Cd₂KRbS₄Sr in Cm
functional: r²SCAN
mean nearest-neighbour (NN) distance of rubidium for a coordination number of 14: 3.766 Å
mean nearest-neighbour (NN) distance of potassium for a coordination number of 14: 3.758 Å